Relaxed structures from a DFT study of C at the coincidence interface of Mo(110) with β-Si3N4(0001)

They can include metastable forms and reference structures, such as a clean host or a free molecule. Learned potentials proposed many of the starting structures, and made any amorphous part.

A periodic cell (CMo90N64Si48), relaxed in r2SCAN with the first 43 atoms held:
203
Lattice="0 7.7175 0 -13.6428 0 0 -1.589 -1.1952 25.0863" pbc="T T T"
Mo -8.42 0.877 0.298
Mo -11.044 1.123 0.42
Mo -5.679 1.087 0.377
Mo -12.134 3.573 0.398
Mo -6.43 3.648 0.365
Mo -1.152 3.65 0.389
Mo -9.145 3.692 0.401
Mo -12.894 6.326 0.419
Mo -1.97 6.362 0.403
Mo -0.095 1.065 0.539
Mo -3.803 3.901 0.468
Mo -4.747 6.328 0.488
Mo -2.956 1.171 0.599
Mo -10.226 6.048 0.669
Mo -7.429 6.262 0.733
N -11.529 1.501 22.033
N -2.222 1.028 22.066
N -6.637 1.457 22.091
Si -14.833 2.458 22.116
N -9.056 4.964 22.099
N -4.761 5.199 22.065
N -13.46 5.405 22.12
Si -10.848 -0.092 22.189
Si -8.401 1.648 22.213
Si -4.013 3.615 22.18
N -2.261 3.849 22.215
Si -1.586 5.47 22.223
Si -7.99 6.339 22.232
N -9.079 0.025 22.329
N -4.514 -0.034 23.431
Si -12.052 2.371 23.426
N -13.751 2.521 23.428
Si -2.784 0.249 23.51
Si -5.623 1.343 23.496
Si -12.49 5.491 23.542
Si -5.175 6.053 23.508
N -11.491 -0.788 23.635
N -8.998 2.539 23.582
N -4.45 2.666 23.573
N -11.335 4.028 23.596
Si -9.538 4.213 23.588
N -6.906 6.341 23.62
N -2.11 6.243 23.74
Mo -10.152 2.356 2.574
Mo -7.408 2.4 2.605
Mo -0.171 4.972 2.599
Mo -11.982 7.515 2.637
Mo -6.502 -0.105 2.722
Mo -12.905 2.39 2.694
Mo -4.705 2.44 2.677
Mo -1.977 2.444 2.656
Mo -11.08 4.907 2.679
Mo -8.312 4.926 2.744
Mo -5.597 4.969 2.724
Mo -2.89 5.01 2.676
Mo -9.248 7.547 2.68
Mo -1.075 7.535 2.668
Mo -3.813 7.557 2.684
Mo -13.807 1.116 4.88
Mo -11.071 1.102 4.888
Mo -8.354 1.112 4.889
Mo -5.608 1.123 4.901
Mo -2.889 1.12 4.908
Mo -11.988 3.658 4.879
Mo -9.252 3.665 4.884
Mo -6.515 3.681 4.911
Mo -3.788 3.691 4.908
Mo -1.071 3.693 4.895
Mo -12.891 6.251 4.876
Mo -10.172 6.251 4.89
Mo -7.435 6.262 4.92
Mo -4.712 6.261 4.916
Mo -1.973 6.26 4.901
Mo -11.986 -0.176 7.112
Mo -9.262 -0.157 7.112
Mo -3.782 -0.173 7.148
Mo -1.06 -0.156 7.111
Mo -12.892 2.398 7.115
Mo -10.172 2.395 7.101
Mo -7.428 2.419 7.117
Mo -4.697 2.409 7.137
Mo -1.978 2.399 7.14
Mo -13.779 4.955 7.103
Mo -11.078 4.972 7.108
Mo -8.358 4.978 7.118
Mo -5.607 4.989 7.148
Mo -2.894 4.978 7.136
Mo -6.52 -0.166 7.154
Mo -5.671 1.1 9.309
Mo -8.356 1.157 9.32
Mo -11.968 3.666 9.345
Mo -9.26 3.692 9.316
Mo -6.544 3.74 9.313
Mo -1.85 6.184 9.261
Mo -12.86 6.268 9.336
Mo -10.19 6.259 9.344
Mo -7.466 6.261 9.346
Mo -13.802 1.124 9.383
Mo -11.104 1.131 9.373
Mo -2.921 1.07 9.413
Mo -3.782 3.72 9.377
Mo -1.08 3.666 9.361
Mo -4.73 6.284 9.546
C -3.042 6.99 10.712
Mo -9.237 -0.119 11.407
Mo -4.793 2.477 11.368
Mo -7.446 2.467 11.522
Mo -8.364 4.883 11.532
Mo -13.622 4.979 11.476
Mo -11.02 5.007 11.515
Mo -1.136 -0.138 11.589
Mo -6.572 -0.045 11.632
Mo -12.955 2.4 11.579
Mo -10.244 2.383 11.604
Mo -12.011 -0.109 11.705
Mo -2.023 2.372 11.703
Mo -2.871 5.031 11.654
Mo -5.747 5.093 11.725
Mo -3.993 0.243 12.162
N -11.721 1.601 13.121
N -2.333 0.8 13.24
N -2.409 3.693 13.349
N -6.853 1.36 13.459
Si -4.143 3.52 13.499
N -4.677 5.188 13.516
Si -1.223 6.199 13.516
Si -7.874 6.346 13.529
Si -8.607 1.578 13.574
Si -14.367 3.375 13.615
N -9.33 5.149 13.605
Si -10.526 6.608 13.567
N -9.117 -0.089 13.663
N -13.665 4.986 13.811
N -4.584 0.045 14.614
Si -5.737 1.432 14.817
Si -12.078 2.176 14.768
Si -2.806 0.292 14.855
N -11.392 3.796 14.876
Si -5.235 6.102 14.865
N -13.818 2.457 14.968
N -8.944 2.476 15.015
N -4.645 2.79 14.987
Si -9.665 4.055 14.951
N -6.987 6.234 15.009
N -2.012 6.466 15.017
Si -12.463 5.144 15.061
N -11.406 6.522 15.055
N -2.339 1.103 16.328
N -11.626 1.353 16.279
N -6.638 1.42 16.339
Si -1.231 2.467 16.341
N -2.285 3.886 16.284
N -4.747 5.306 16.349
Si -10.866 -0.227 16.393
N -9.103 -0.026 16.388
Si -8.399 1.593 16.413
Si -4.052 3.68 16.359
N -9.109 4.878 16.396
Si -1.565 5.492 16.395
Si -8.041 6.278 16.412
N -13.455 5.276 16.475
N -4.573 0.024 17.725
Si -12.114 2.245 17.727
Si -2.815 0.216 17.77
Si -5.624 1.442 17.768
N -13.884 2.406 17.778
N -8.873 2.454 17.849
N -4.564 2.854 17.804
N -11.392 3.861 17.791
Si -9.626 4.049 17.833
Si -5.283 6.126 17.79
N -7.048 6.274 17.846
N -2.057 6.34 17.834
Si -12.433 5.287 17.873
N -11.371 6.696 17.867
N -2.292 1.036 19.216
N -11.606 1.432 19.193
N -6.601 1.462 19.226
Si -1.226 2.446 19.222
N -2.273 3.867 19.237
N -4.792 5.27 19.227
Si -10.845 -0.159 19.285
N -9.084 0.014 19.318
Si -8.366 1.622 19.294
Si -4.035 3.675 19.254
N -9.1 4.899 19.259
N -13.434 5.34 19.295
Si -1.563 5.481 19.285
Si -8.039 6.31 19.298
Si -12.1 2.316 20.615
N -13.865 2.446 20.641
N -11.359 -0.965 20.746
N -4.563 0.004 20.674
Si -2.802 0.191 20.656
Si -5.609 1.429 20.663
N -8.865 2.477 20.728
N -4.525 2.815 20.69
N -11.382 3.928 20.712
Si -9.605 4.083 20.71
Si -12.426 5.35 20.714
Si -5.28 6.106 20.673
N -7.038 6.309 20.731
N -2.076 6.305 20.735

A periodic cell (Mo90N64Si48), relaxed in r2SCAN with the first 43 atoms held:
202
Lattice="0 7.7175 0 -13.6428 0 0 -1.589 -1.1952 25.0863" pbc="T T T"
Mo -8.42 0.877 0.298
Mo -11.044 1.123 0.42
Mo -5.679 1.087 0.377
Mo -12.134 3.573 0.398
Mo -6.43 3.648 0.365
Mo -1.152 3.65 0.389
Mo -9.145 3.692 0.401
Mo -12.894 6.326 0.419
Mo -1.97 6.362 0.403
Mo -0.095 1.065 0.539
Mo -3.803 3.901 0.468
Mo -4.747 6.328 0.488
Mo -2.956 1.171 0.599
Mo -10.226 6.048 0.669
Mo -7.429 6.262 0.733
N -11.529 1.501 22.033
N -2.222 1.028 22.066
N -6.637 1.457 22.091
Si -14.833 2.458 22.116
N -9.056 4.964 22.099
N -4.761 5.199 22.065
N -13.46 5.405 22.12
Si -10.848 -0.092 22.189
Si -8.401 1.648 22.213
Si -4.013 3.615 22.18
N -2.261 3.849 22.215
Si -1.586 5.47 22.223
Si -7.99 6.339 22.232
N -9.079 0.025 22.329
N -4.514 -0.034 23.431
Si -12.052 2.371 23.426
N -13.751 2.521 23.428
Si -2.784 0.249 23.51
Si -5.623 1.343 23.496
Si -12.49 5.491 23.542
Si -5.175 6.053 23.508
N -11.491 -0.788 23.635
N -8.998 2.539 23.582
N -4.45 2.666 23.573
N -11.335 4.028 23.596
Si -9.538 4.213 23.588
N -6.906 6.341 23.62
N -2.11 6.243 23.74
Mo -10.157 2.36 2.58
Mo -7.41 2.403 2.604
Mo -0.172 4.977 2.604
Mo -11.985 7.518 2.645
Mo -6.503 -0.105 2.722
Mo -12.905 2.395 2.7
Mo -4.704 2.441 2.677
Mo -1.974 2.448 2.66
Mo -11.083 4.913 2.686
Mo -8.315 4.928 2.746
Mo -5.595 4.97 2.726
Mo -2.886 5.013 2.679
Mo -1.073 7.539 2.673
Mo -9.251 7.551 2.683
Mo -3.81 7.558 2.683
Mo -13.807 1.121 4.895
Mo -11.076 1.108 4.9
Mo -8.358 1.115 4.888
Mo -5.608 1.128 4.895
Mo -2.882 1.124 4.914
Mo -11.998 3.671 4.898
Mo -9.255 3.668 4.891
Mo -6.516 3.684 4.912
Mo -3.779 3.698 4.914
Mo -1.07 3.704 4.91
Mo -12.896 6.258 4.894
Mo -10.176 6.256 4.901
Mo -7.436 6.264 4.921
Mo -4.708 6.262 4.919
Mo -1.973 6.269 4.913
Mo -11.993 -0.164 7.129
Mo -9.257 -0.157 7.12
Mo -6.519 -0.163 7.144
Mo -3.782 -0.159 7.146
Mo -1.071 -0.154 7.144
Mo -12.896 2.41 7.135
Mo -10.169 2.399 7.108
Mo -7.422 2.417 7.12
Mo -4.692 2.42 7.13
Mo -11.083 4.974 7.121
Mo -8.357 4.979 7.12
Mo -5.596 4.988 7.146
Mo -1.975 2.418 7.15
Mo -13.808 4.989 7.157
Mo -2.882 5.002 7.162
Mo -8.334 1.147 9.32
Mo -5.625 1.071 9.313
Mo -9.247 3.687 9.319
Mo -6.537 3.715 9.308
Mo -12.881 6.276 9.347
Mo -10.183 6.261 9.345
Mo -7.438 6.25 9.349
Mo -13.811 1.149 9.394
Mo -11.096 1.134 9.38
Mo -2.896 1.105 9.376
Mo -11.964 3.682 9.356
Mo -3.791 3.717 9.399
Mo -1.088 3.726 9.392
Mo -4.728 6.259 9.439
Mo -1.998 6.287 9.433
Mo -9.192 -0.123 11.398
Mo -4.771 2.432 11.368
Mo -7.414 2.443 11.512
Mo -8.34 4.875 11.526
Mo -13.604 5.004 11.515
Mo -11.002 5.025 11.514
Mo -1.022 -0.153 11.569
Mo -6.493 -0.069 11.613
Mo -12.929 2.429 11.574
Mo -10.212 2.385 11.604
Mo -11.987 -0.09 11.692
Mo -2.073 2.296 11.715
Mo -2.877 5.022 11.678
Mo -5.683 5.069 11.678
Mo -3.798 -0.044 11.771
N -2.355 0.688 13.14
N -11.7 1.598 13.114
N -6.804 1.344 13.446
N -2.382 3.643 13.355
Si -4.121 3.513 13.499
N -4.635 5.192 13.505
Si -1.323 6.132 13.489
Si -7.849 6.328 13.522
Si -8.562 1.569 13.569
Si -14.336 3.349 13.599
N -9.314 5.139 13.595
Si -10.498 6.606 13.563
N -9.082 -0.096 13.652
N -13.684 4.985 13.812
N -4.598 0.019 14.713
Si -2.841 0.263 14.809
Si -5.712 1.401 14.827
Si -12.064 2.171 14.762
N -11.388 3.798 14.864
Si -9.658 4.048 14.944
Si -5.214 6.089 14.874
N -13.804 2.434 14.957
N -8.926 2.469 15.003
N -4.626 2.77 14.976
Si -12.466 5.15 15.045
N -6.973 6.205 15.002
N -2.038 6.445 15.009
N -11.395 6.524 15.04
N -2.337 1.085 16.289
N -11.61 1.352 16.275
N -6.634 1.416 16.341
Si -1.227 2.445 16.324
N -2.275 3.87 16.279
Si -10.856 -0.231 16.387
N -9.093 -0.034 16.38
Si -8.39 1.588 16.411
Si -4.04 3.659 16.358
N -9.106 4.871 16.39
N -4.742 5.277 16.354
Si -1.565 5.482 16.386
Si -8.031 6.267 16.405
N -13.45 5.279 16.465
N -4.57 0.01 17.738
Si -2.813 0.209 17.748
Si -12.111 2.24 17.722
Si -5.619 1.427 17.77
N -13.882 2.393 17.768
N -8.872 2.449 17.845
N -4.554 2.836 17.805
N -11.391 3.857 17.786
Si -9.625 4.044 17.828
Si -5.276 6.112 17.789
N -7.043 6.265 17.842
N -2.055 6.332 17.825
Si -12.431 5.285 17.866
N -11.366 6.693 17.86
N -2.288 1.029 19.202
N -11.604 1.43 19.191
N -6.6 1.458 19.227
Si -1.224 2.439 19.213
N -2.269 3.862 19.235
N -4.791 5.259 19.229
Si -10.843 -0.161 19.281
N -9.082 0.01 19.315
Si -8.364 1.619 19.291
Si -4.03 3.666 19.252
N -9.099 4.896 19.256
N -13.431 5.339 19.29
Si -1.562 5.477 19.279
Si -8.035 6.306 19.293
Si -2.799 0.19 20.649
Si -12.1 2.314 20.612
N -13.866 2.443 20.638
N -11.358 -0.965 20.745
N -4.561 0.001 20.676
Si -5.607 1.425 20.663
N -8.864 2.476 20.727
N -4.521 2.811 20.692
N -11.381 3.927 20.711
Si -9.605 4.082 20.708
Si -12.426 5.349 20.711
Si -5.279 6.103 20.671
N -7.037 6.306 20.73
N -2.074 6.304 20.732

A periodic cell (CMo90N64Si48), relaxed in r2SCAN with the first 43 atoms held:
203
Lattice="0 7.7175 0 -13.6428 0 0 -1.589 -1.1952 25.0863" pbc="T T T"
Mo -8.42 0.877 0.298
Mo -11.044 1.123 0.42
Mo -5.679 1.087 0.377
Mo -12.134 3.573 0.398
Mo -6.43 3.648 0.365
Mo -1.152 3.65 0.389
Mo -9.145 3.692 0.401
Mo -12.894 6.326 0.419
Mo -1.97 6.362 0.403
Mo -0.095 1.065 0.539
Mo -3.803 3.901 0.468
Mo -4.747 6.328 0.488
Mo -2.956 1.171 0.599
Mo -10.226 6.048 0.669
Mo -7.429 6.262 0.733
N -11.529 1.501 22.033
N -2.222 1.028 22.066
N -6.637 1.457 22.091
Si -14.833 2.458 22.116
N -9.056 4.964 22.099
N -4.761 5.199 22.065
N -13.46 5.405 22.12
Si -10.848 -0.092 22.189
Si -8.401 1.648 22.213
Si -4.013 3.615 22.18
N -2.261 3.849 22.215
Si -1.586 5.47 22.223
Si -7.99 6.339 22.232
N -9.079 0.025 22.329
N -4.514 -0.034 23.431
Si -12.052 2.371 23.426
N -13.751 2.521 23.428
Si -2.784 0.249 23.51
Si -5.623 1.343 23.496
Si -12.49 5.491 23.542
Si -5.175 6.053 23.508
N -11.491 -0.788 23.635
N -8.998 2.539 23.582
N -4.45 2.666 23.573
N -11.335 4.028 23.596
Si -9.538 4.213 23.588
N -6.906 6.341 23.62
N -2.11 6.243 23.74
Mo -10.16 2.358 2.579
Mo -7.418 2.4 2.607
Mo -0.172 4.975 2.601
Mo -11.984 7.516 2.642
Mo -6.508 -0.107 2.718
Mo -12.903 2.394 2.697
Mo -4.713 2.44 2.672
Mo -1.976 2.448 2.653
Mo -11.081 4.91 2.687
Mo -8.317 4.924 2.747
Mo -5.601 4.967 2.723
Mo -2.889 5.011 2.674
Mo -9.253 7.547 2.684
Mo -1.075 7.539 2.669
Mo -3.817 7.557 2.676
Mo -13.812 1.121 4.878
Mo -11.07 1.106 4.9
Mo -8.363 1.113 4.883
Mo -5.617 1.122 4.888
Mo -2.895 1.125 4.893
Mo -11.993 3.665 4.892
Mo -9.262 3.665 4.9
Mo -6.526 3.677 4.914
Mo -3.789 3.695 4.902
Mo -1.073 3.699 4.896
Mo -12.899 6.256 4.881
Mo -10.177 6.251 4.903
Mo -7.445 6.257 4.924
Mo -4.717 6.258 4.91
Mo -1.982 6.266 4.898
Mo -11.997 -0.156 7.099
Mo -9.26 -0.183 7.132
Mo -6.534 -0.176 7.141
Mo -3.796 -0.171 7.132
Mo -1.103 -0.14 7.094
Mo -12.902 2.416 7.128
Mo -10.171 2.394 7.127
Mo -7.438 2.398 7.122
Mo -4.7 2.403 7.115
Mo -1.989 2.414 7.126
Mo -13.819 4.966 7.126
Mo -11.09 4.969 7.127
Mo -8.364 4.967 7.131
Mo -5.606 4.975 7.137
Mo -2.892 4.991 7.144
Mo -13.005 6.354 9.202
Mo -5.633 1.046 9.308
Mo -11.082 1.116 9.336
Mo -8.342 1.085 9.343
Mo -6.529 3.677 9.291
Mo -2.904 1.101 9.36
Mo -13.845 1.192 9.368
Mo -11.954 3.689 9.444
Mo -9.236 3.663 9.361
Mo -3.795 3.698 9.379
Mo -1.096 3.719 9.396
Mo -10.2 6.201 9.39
Mo -7.42 6.214 9.361
Mo -4.73 6.245 9.421
Mo -2.027 6.276 9.415
C -11.78 5.525 10.691
Mo -9.161 -0.231 11.431
Mo -4.742 2.414 11.366
Mo -12.009 -0.182 11.47
Mo -1.057 -0.171 11.534
Mo -7.375 2.378 11.504
Mo -13.587 4.949 11.496
Mo -6.474 -0.119 11.645
Mo -12.918 2.342 11.615
Mo -10.184 2.296 11.63
Mo -8.243 4.796 11.552
Mo -2.067 2.289 11.717
Mo -5.619 5.015 11.656
Mo -2.885 5 11.676
Mo -3.804 -0.056 11.752
Mo -10.773 4.652 12.209
N -2.349 0.681 13.131
N -11.546 1.377 13.342
N -2.361 3.634 13.367
Si -1.372 6.099 13.448
N -6.785 1.313 13.464
Si -4.105 3.498 13.506
N -4.645 5.171 13.516
Si -10.872 -0.305 13.576
Si -8.522 1.586 13.588
Si -14.304 3.355 13.592
N -9.089 4.983 13.564
Si -7.959 6.34 13.569
N -9.144 -0.056 13.685
N -13.686 5.011 13.792
N -4.587 0.011 14.72
N -11.332 3.891 14.678
Si -2.83 0.26 14.8
Si -5.695 1.389 14.841
Si -12.034 2.222 14.817
Si -9.555 4.065 14.933
Si -5.228 6.089 14.868
N -13.762 2.479 14.981
N -8.9 2.467 15.033
N -4.611 2.759 14.985
Si -12.449 5.244 14.994
N -6.987 6.255 15.003
N -2.031 6.443 14.994
N -11.45 6.671 15.031
N -2.313 1.088 16.281
N -11.567 1.43 16.318
Si -1.216 2.459 16.331
N -2.265 3.879 16.281
Si -10.849 -0.182 16.423
N -9.089 -0.011 16.411
N -6.618 1.418 16.355
Si -8.369 1.599 16.433
Si -4.035 3.664 16.36
N -9.1 4.898 16.394
N -13.422 5.298 16.436
N -4.756 5.274 16.351
Si -1.548 5.49 16.369
Si -8.023 6.297 16.415
N -4.555 0.013 17.739
Si -2.797 0.213 17.742
Si -5.604 1.43 17.779
Si -12.106 2.277 17.753
N -13.874 2.411 17.778
N -4.541 2.839 17.809
N -11.381 3.888 17.76
Si -9.612 4.062 17.829
Si -5.269 6.117 17.789
N -2.038 6.336 17.813
N -8.855 2.471 17.857
Si -12.427 5.31 17.853
N -7.037 6.28 17.85
N -11.369 6.722 17.866
N -2.279 1.031 19.2
N -11.595 1.451 19.204
N -6.592 1.461 19.231
Si -1.222 2.446 19.219
N -2.265 3.867 19.237
N -4.787 5.263 19.229
Si -10.837 -0.144 19.293
N -9.077 0.025 19.323
Si -8.354 1.632 19.299
Si -4.026 3.67 19.255
N -9.099 4.912 19.259
N -13.426 5.346 19.279
Si -1.558 5.482 19.273
Si -8.031 6.319 19.299
Si -2.795 0.191 20.647
Si -12.1 2.323 20.624
N -13.864 2.449 20.641
N -11.36 -0.959 20.743
N -4.557 0.003 20.676
Si -5.603 1.427 20.668
N -8.86 2.484 20.73
N -4.518 2.812 20.692
N -11.38 3.934 20.706
Si -9.603 4.088 20.708
Si -12.427 5.355 20.708
Si -5.275 6.105 20.672
N -7.034 6.311 20.733
N -2.069 6.305 20.727

A slab (CMo90N64Si48), relaxed in r2SCAN with the first 43 atoms held:
203
Lattice="0 7.7175 0 -13.6428 0 0 0 0 36.51" pbc="T T F"
N -2.222 1.028 15.489
N -11.529 1.501 15.456
N -6.637 1.457 15.515
Si -1.19 2.458 15.539
N -9.056 4.964 15.523
N -4.761 5.199 15.489
N -13.46 5.405 15.544
Si -8.401 1.648 15.637
Si -4.013 3.615 15.604
N -2.261 3.849 15.639
Si -1.586 5.47 15.646
Si -10.848 7.625 15.613
Si -7.99 6.339 15.655
N -9.079 0.025 15.752
Si -12.052 2.371 16.849
Si -2.784 0.249 16.934
Si -5.623 1.343 16.92
N -0.108 2.521 16.851
Si -5.175 6.053 16.932
N -4.514 7.683 16.855
N -8.998 2.539 17.006
N -4.45 2.666 16.996
N -11.335 4.028 17.02
Si -9.538 4.213 17.011
Si -12.49 5.491 16.966
N -6.906 6.341 17.044
N -11.491 6.929 17.059
N -2.11 6.243 17.164
Mo -10.009 7.399 18.808
Mo -0.08 2.378 18.908
Mo -10.734 2.497 18.911
Mo -8.019 2.453 18.875
Mo -2.741 2.455 18.899
Mo -0.84 5.131 18.929
Mo -3.559 5.167 18.913
Mo -12.633 7.645 18.93
Mo -7.268 7.608 18.887
Mo -5.392 2.706 18.978
Mo -6.336 5.132 18.998
Mo -1.684 7.586 19.049
Mo -4.545 7.692 19.109
Mo -11.815 4.852 19.179
Mo -9.018 5.067 19.243
N -2.411 3.794 6.498
N -9.098 0.028 6.713
N -1.873 0.23 6.809
N -11.558 1.436 6.895
N -6.64 1.444 6.904
N -9.15 4.946 6.908
N -4.888 5.222 6.893
Si -10.786 0.057 7.145
Si -8.218 1.482 7.145
Si -3.954 3.921 7.079
N -0.086 5.213 7.13
Si -8.269 6.263 7.15
Si -1.348 6.432 7.174
Si -0.992 3.717 7.253
N -4.593 0.025 8.236
Si -5.609 1.452 8.237
Si -12.1 2.282 8.24
Si -5.3 6.11 8.23
Si -2.848 0.13 8.269
N -0.217 2.623 8.312
N -4.47 2.807 8.323
N -11.4 3.898 8.256
Si -9.632 4.081 8.263
N -8.932 2.446 8.364
Si -12.441 5.277 8.379
N -7.088 6.366 8.372
N -11.387 6.698 8.35
N -2.233 6.222 8.601
N -2.277 1.003 9.722
Si -1.247 2.4 9.744
N -2.271 3.823 9.748
N -9.125 0.024 9.761
N -11.676 1.43 9.754
N -6.596 1.493 9.77
Si -8.353 1.64 9.827
Si -4.068 3.678 9.782
N -9.121 4.883 9.785
N -4.856 5.257 9.766
N -13.419 5.353 9.848
Si -8.071 6.3 9.833
Si -10.896 7.574 9.832
Si -1.565 5.426 9.913
N -4.567 0.004 11.195
Si -2.807 0.184 11.187
Si -5.607 1.429 11.199
Si -12.131 2.286 11.191
N -0.251 2.417 11.191
N -4.537 2.83 11.228
N -11.397 3.889 11.229
Si -9.633 4.071 11.231
Si -5.298 6.114 11.199
N -8.873 2.476 11.257
Si -12.431 5.31 11.273
N -7.071 6.307 11.256
N -2.059 6.303 11.318
N -11.371 6.724 11.268
N -2.283 1.023 12.634
N -11.609 1.448 12.632
Si -1.235 2.44 12.641
N -4.816 5.253 12.648
N -9.089 0.031 12.725
N -6.601 1.466 12.653
Si -8.361 1.638 12.706
Si -4.037 3.669 12.676
N -2.274 3.86 12.685
N -9.107 4.912 12.673
N -13.427 5.345 12.71
Si -1.56 5.468 12.746
Si -8.046 6.323 12.715
Si -10.847 7.578 12.707
Si -12.103 2.324 14.05
N -4.564 0 14.108
Si -2.804 0.191 14.077
Si -5.609 1.426 14.087
N -0.224 2.45 14.062
N -8.862 2.483 14.147
N -4.523 2.81 14.117
N -11.38 3.932 14.144
Si -9.604 4.088 14.126
Si -12.423 5.352 14.133
Si -5.284 6.102 14.091
N -7.044 6.314 14.151
N -2.078 6.305 14.178
N -11.358 6.758 14.162
Mo -11.741 1.157 21.084
Mo -9.006 1.202 21.113
Mo -1.757 3.776 21.104
Mo -13.567 6.317 21.147
Mo -6.296 1.242 21.183
Mo -3.562 1.244 21.161
Mo -0.845 1.192 21.21
Mo -12.667 3.71 21.195
Mo -7.192 3.77 21.232
Mo -4.474 3.813 21.183
Mo -10.841 6.347 21.193
Mo -2.66 6.337 21.178
Mo -8.095 6.414 21.23
Mo -5.404 6.36 21.184
Mo -9.904 3.727 21.253
Mo -13.573 2.46 23.393
Mo -10.843 2.471 23.408
Mo -8.111 2.484 23.426
Mo -5.374 2.492 23.404
Mo -2.653 2.496 23.399
Mo -0.831 5.048 23.398
Mo -11.759 5.054 23.416
Mo -9.033 5.066 23.435
Mo -6.3 5.06 23.418
Mo -3.564 5.065 23.398
Mo -12.651 7.615 23.41
Mo -9.943 7.639 23.397
Mo -7.207 7.644 23.397
Mo -4.471 7.639 23.41
Mo -1.742 7.626 23.394
Mo -11.753 1.195 25.627
Mo -9.021 1.219 25.634
Mo -6.292 1.211 25.631
Mo -3.563 1.196 25.62
Mo -0.838 1.182 25.617
Mo -12.658 3.77 25.643
Mo -9.939 3.782 25.649
Mo -7.207 3.786 25.643
Mo -4.472 3.774 25.631
Mo -1.746 3.767 25.62
Mo -13.569 6.331 25.645
Mo -2.648 6.333 25.632
Mo -8.115 6.355 25.639
Mo -5.384 6.356 25.628
Mo -10.846 6.345 25.655
Mo -13.611 2.433 27.831
Mo -9.898 7.683 27.839
Mo -10.856 2.503 27.901
Mo -8.112 2.519 27.882
Mo -5.386 2.491 27.866
Mo -2.667 2.467 27.863
Mo -3.572 5.05 27.858
Mo -0.836 5.027 27.894
Mo -11.754 5.057 27.905
Mo -9.024 5.093 27.902
Mo -6.287 5.068 27.864
Mo -12.652 7.616 27.896
Mo -4.471 7.625 27.865
Mo -1.752 7.598 27.877
Mo -7.19 7.651 27.872
Mo -0.923 1.117 30.025
Mo -11.756 1.2 30.015
Mo -6.282 1.229 30.006
Mo -3.574 1.17 30.008
Mo -8.941 1.286 30.029
Mo -1.844 3.748 30.002
Mo -9.98 3.841 30.011
Mo -7.193 3.804 30.014
Mo -4.501 3.764 30.001
Mo -13.529 6.272 30.006
Mo -2.666 6.315 30.011
Mo -8.016 6.369 30.009
Mo -5.354 6.355 30.003
Mo -12.867 3.469 30.057
Mo -10.636 6.651 30.06
C -11.754 5.06 30.444
